Calculated properties

the barium copper silver oxide Ba2Cu3AgO4 (C2/m) was studied in MACE-MPA-0 (machine-learned potential), where its Hill shear modulus equals 16.77 GPa, its E_VRH equals 45.99 GPa, its highest Γ-point phonon frequency of the simulation cell equals 564.4 1/cm, its E_mix (ref. BaCu2O2 and BaAg2O2, both I41/amd) equals -2.005 meV per atom, its Poisson's ratio (Voigt–Reuss–Hill average) equals 0.371 and its polycrystalline longitudinal elastic wave velocity vl equals 3.688 km/s. Within PBEsol, HfTiO4 (I41md) is found to have a Hill shear modulus of 102.8 GPa, an E_VRH of 266.7 GPa, an E_mix (ref. TiO2 and HfO2, both P42/mnm) of 21.10 meV per atom, a Poisson's ratio (Voigt–Reuss–Hill average) of 0.298, a polycrystalline longitudinal elastic wave velocity vl of 7.114 km/s and a transverse elastic wave velocity in the polycrystal of 3.818 km/s. AlNaP2Se6 (C2) was studied in MACE-MPA-0+D3(BJ) (machine-learned potential), where its Hill shear modulus equals 15.80 GPa, its E_VRH equals 40.38 GPa and its Poisson's ratio (Voigt–Reuss–Hill average) equals 0.278. Within PET-OMat-S (machine-learned potential), Ru8SiGe3 (Pm) is found to have a Hill shear modulus of 91.55 GPa, an E_VRH of 243.0 GPa, a highest Γ-point phonon frequency of the simulation cell of 344.0 1/cm, an E_mix (ref. Ru2Si and Ru2Ge, both Pnma) of 3.378 meV per atom, a Poisson's ratio (Voigt–Reuss–Hill average) of 0.327 and a polycrystalline longitudinal elastic wave velocity vl of 5.814 km/s. Within MACE-MPA-0 (machine-learned potential), intermetallic Ti2Cr2AlGa11 (Fmm2) is found to have a Hill shear modulus of 54.89 GPa, an E_VRH of 138.6 GPa, a highest Γ-point phonon frequency of the simulation cell of 265.6 1/cm, an E_mix (ref. TiCrAl6 and TiCrGa6, both P4/mmm) of -3.974 meV per atom, a Poisson's ratio (Voigt–Reuss–Hill average) of 0.262 and a polycrystalline longitudinal elastic wave velocity vl of 5.035 km/s. intermetallic PtAu3In2 (C2/m) was studied in PET-OMAD-S (machine-learned potential) (remark: doubtful: it relaxed to a cell whose proportions differ from the given one's by over 8%), where its Hill shear modulus equals 21.79 GPa, its E_VRH equals 61.64 GPa, its Poisson's ratio (Voigt–Reuss–Hill average) equals 0.414, its polycrystalline longitudinal elastic wave velocity vl equals 3.143 km/s, its transverse elastic wave velocity in the polycrystal equals 1.202 km/s and its elastic-constant Debye temperature TD equals 153.1 K. AlCaSiO4F (C2/c) was studied in SevenNet-l3i5 (machine-learned potential), where its Hill shear modulus equals 72.84 GPa, its E_VRH equals 180.6 GPa, its Poisson's ratio (Voigt–Reuss–Hill average) equals 0.240, its polycrystalline longitudinal elastic wave velocity vl equals 8.007 km/s, its transverse elastic wave velocity in the polycrystal equals 4.684 km/s and its elastic-constant Debye temperature TD equals 692.4 K. Within PET-OMAD-S (machine-learned potential), the titanium tantalum niobium carbide TiTa2NbC4 (P4mm) is found to have a Hill shear modulus of 162.0 GPa, an E_VRH of 409.1 GPa, a C11 of 494.6 GPa, a C12 of 245.7 GPa, a C13 of 123.8 GPa and a C33 of 608.8 GPa. Within PET-OMAD-S (machine-learned potential), ScInN2 (Pmc21) is found to have a Hill shear modulus of 42.16 GPa, an E_VRH of 114.7 GPa, a Poisson's ratio (Voigt–Reuss–Hill average) of 0.360, a polycrystalline longitudinal elastic wave velocity vl of 6.042 km/s, a transverse elastic wave velocity in the polycrystal of 2.828 km/s and an elastic-constant Debye temperature TD of 386.2 K. intermetallic Rh2ZnPdBi8 (I4/mmm) was studied in HSE06, where its Hill shear modulus equals 25.11 GPa, its E_VRH equals 68.11 GPa, its highest Γ-point phonon frequency of the simulation cell equals 131.1 1/cm, its Poisson's ratio (Voigt–Reuss–Hill average) equals 0.356, its polycrystalline longitudinal elastic wave velocity vl equals 3.200 km/s and its transverse elastic wave velocity in the polycrystal equals 1.512 km/s. intermetallic W4Mo4CoNi (P1) was studied in EAM (force field), where its Hill shear modulus equals 106.8 GPa, its E_VRH equals 278.7 GPa, its highest Γ-point phonon frequency of the simulation cell equals 266.6 1/cm, its E_mix (ref. W2Mo2Co and W2Mo2Ni, both Cm) equals 0.034 meV per atom, its Poisson's ratio (Voigt–Reuss–Hill average) equals 0.305 and its polycrystalline longitudinal elastic wave velocity vl equals 5.315 km/s. Within PET-OMat-S (machine-learned potential), SnPb2S2Te (P-3m1) is found to have a Hill shear modulus of 23.40 GPa, an E_VRH of 60.17 GPa, a C11 of 76.82 GPa, a C12 of 28.44 GPa, a C13 of 36.97 GPa and a C33 of 63.41 GPa. intermetallic YScCu (I4mm) was studied in PET-OMat-S (machine-learned potential), where its Hill shear modulus equals 25.14 GPa, its E_VRH equals 65.62 GPa, its C11 equals 82.06 GPa, its C12 equals 40.85 GPa, its C13 equals 46.39 GPa and its C33 equals 73.50 GPa. Within PBEsol, Al4Sb3P (P-43m) is found to have a Hill shear modulus of 31.85 GPa, an E_VRH of 81.21 GPa, a highest Γ-point phonon frequency of the simulation cell of 362.9 1/cm, an E_mix (ref. AlP and AlSb, both F-43m) of 47.25 meV per atom, a Poisson's ratio (Voigt–Reuss–Hill average) of 0.275 and a calculated Vickers hardness (empirical relation) of 4.809 GPa. intermetallic Ti2CoPd (Cmmm) was studied in SevenNet-l3i5 (machine-learned potential), where its Hill shear modulus equals 31.81 GPa, its E_VRH equals 88.58 GPa, its C11 equals 167.6 GPa, its C12 equals 116.9 GPa, its C13 equals 122.7 GPa and its C33 equals 174.2 GPa. ZrBi3Ag2NaS8 (C2/m) was studied in MACE-MPA-0 (machine-learned potential), where its Hill shear modulus equals 14.94 GPa, its E_VRH equals 40.27 GPa, its highest Γ-point phonon frequency of the simulation cell equals 274.9 1/cm, its E_mix (ref. Ag3Bi3ZrS8 and Na3Bi3ZrS8, both R-3m) equals 2.324 meV per atom, its Poisson's ratio (Voigt–Reuss–Hill average) equals 0.348 and its polycrystalline longitudinal elastic wave velocity vl equals 3.404 km/s. the beryllium zinc sulfide BeZn4S5 (I-4m2) was studied in PET-OMAD-S (machine-learned potential), where its Hill shear modulus equals 38.33 GPa, its E_VRH equals 98.98 GPa, its C11 equals 137.4 GPa, its C12 equals 34.08 GPa, its C13 equals 63.32 GPa and its C33 equals 115.3 GPa. Within PET-OMat-S (machine-learned potential), intermetallic NbV2Ga2 (C2/m) is found to have a Hill shear modulus of 61.63 GPa, an E_VRH of 162.1 GPa, a Poisson's ratio (Voigt–Reuss–Hill average) of 0.315, a polycrystalline longitudinal elastic wave velocity vl of 5.589 km/s, a transverse elastic wave velocity in the polycrystal of 2.905 km/s and an elastic-constant Debye temperature TD of 390.8 K. Within MACE-MPA-0 (machine-learned potential), intermetallic SrAg4Zn (P-6m2) is found to have a Hill shear modulus of 20.62 GPa, an E_VRH of 54.69 GPa, a C11 of 75.10 GPa, a C12 of 34.71 GPa, a C13 of 40.65 GPa and a C33 of 94.66 GPa. intermetallic MnFe2PtNi2 (Pm) was studied in PET-OMat-S (machine-learned potential), where its Hill shear modulus equals 71.02 GPa, its E_VRH equals 184.6 GPa and its Poisson's ratio (Voigt–Reuss–Hill average) equals 0.300. intermetallic Fe5CoPtNi5 (Cm) was studied in EAM (force field), where its Hill shear modulus equals 51.43 GPa, its E_VRH equals 139.0 GPa, its highest Γ-point phonon frequency of the simulation cell equals 302.3 1/cm, its Poisson's ratio (Voigt–Reuss–Hill average) equals 0.351, its polycrystalline longitudinal elastic wave velocity vl equals 4.716 km/s and its transverse elastic wave velocity in the polycrystal equals 2.258 km/s. CaBa3Sr2N2Sb2 (Fmmm) was studied in PBEsol, where its Hill shear modulus equals 34.97 GPa, its E_VRH equals 83.95 GPa, its highest Γ-point phonon frequency of the simulation cell equals 370.7 1/cm, its E_mix (ref. SrCa2NSb and SrBa2NSb, both P4/mmm) equals 16.35 meV per atom, its Poisson's ratio (Voigt–Reuss–Hill average) equals 0.200 and its polycrystalline longitudinal elastic wave velocity vl equals 4.243 km/s. Sn2CdPbTe3Se (Pmmm) was studied in PBEsol, where its Hill shear modulus equals 24.06 GPa, its E_VRH equals 62.19 GPa, its Poisson's ratio (Voigt–Reuss–Hill average) equals 0.292, its polycrystalline longitudinal elastic wave velocity vl equals 3.381 km/s, its transverse elastic wave velocity in the polycrystal equals 1.832 km/s and its elastic-constant Debye temperature TD equals 197.0 K. SnAgSiP3 (P1) was studied in PBEsol, where its Hill shear modulus equals 33.30 GPa, its E_VRH equals 87.51 GPa, its Poisson's ratio (Voigt–Reuss–Hill average) equals 0.314, its polycrystalline longitudinal elastic wave velocity vl equals 5.249 km/s, its transverse elastic wave velocity in the polycrystal equals 2.733 km/s and its elastic-constant Debye temperature TD equals 327.0 K. the nickel platinum oxide NiPtO3 (R-3) was studied in SevenNet-l3i5 (machine-learned potential) (remark: not the ground state), where its Hill shear modulus equals 54.86 GPa, its E_VRH equals 147.3 GPa, its C11 equals 263.8 GPa, its C12 equals 132.8 GPa, its C13 equals 112.8 GPa and its C33 equals 187.7 GPa. Within MACE-MPA-0 (machine-learned potential), intermetallic YCo3NiSn6 (Cm) is found to have a Hill shear modulus of 43.71 GPa, an E_VRH of 113.8 GPa, a highest Γ-point phonon frequency of the simulation cell of 234.2 1/cm, an E_mix (ref. YCo4Sn6 and YNi4Sn6, both I-42m) of -4.153 meV per atom, a Poisson's ratio (Voigt–Reuss–Hill average) of 0.302 and a polycrystalline longitudinal elastic wave velocity vl of 4.347 km/s. Within PET-OMat-S (machine-learned potential), ScLuLi4K2Sb4 (C2/m) is found to have a Hill shear modulus of 18.46 GPa, an E_VRH of 44.65 GPa, a highest Γ-point phonon frequency of the simulation cell of 421.9 1/cm, an E_mix (ref. KLi2LuSb2 and KLi2ScSb2, both P-3m1) of 1.179 meV per atom, a Poisson's ratio (Voigt–Reuss–Hill average) of 0.210 and a polycrystalline longitudinal elastic wave velocity vl of 3.443 km/s. the molybdenum nitride Mo2N3 (Cm) was studied in PBEsol, where its Hill shear modulus equals 172.5 GPa, its E_VRH equals 423.5 GPa, its Poisson's ratio (Voigt–Reuss–Hill average) equals 0.227, its polycrystalline longitudinal elastic wave velocity vl equals 8.180 km/s, its transverse elastic wave velocity in the polycrystal equals 4.859 km/s and its elastic-constant Debye temperature TD equals 728.5 K. Within PET-OMat-S (machine-learned potential), MgPt3 (Cmmm) is found to have a Hill shear modulus of 63.46 GPa, an E_VRH of 170.2 GPa and a Poisson's ratio (Voigt–Reuss–Hill average) of 0.341. Within rVV10, In4Se3S (Pm) is found to have a Hill shear modulus of 14.19 GPa, an E_VRH of 36.57 GPa and a Poisson's ratio (Voigt–Reuss–Hill average) of 0.288. the barium ruthenium oxide Ba3Ru2O7 (I4/mmm) was studied in MACE-MPA-0 (machine-learned potential), where its Hill shear modulus equals 46.89 GPa, its E_VRH equals 123.4 GPa, its C11 equals 157.3 GPa, its C12 equals 79.92 GPa, its C13 equals 87.07 GPa and its C33 equals 186.7 GPa. the strontium chromium niobium oxide Sr2CrNbO6 (Fm-3m) was studied in HSE06 (remark: not the ground state), where its Hill shear modulus equals 112.9 GPa, its E_VRH equals 280.8 GPa, its C11 equals 351.8 GPa, its C12 equals 97.78 GPa, its C44 equals 104.4 GPa and its highest spin magnetic moment among all atomic sites equals 2.799 Bohr magnetons.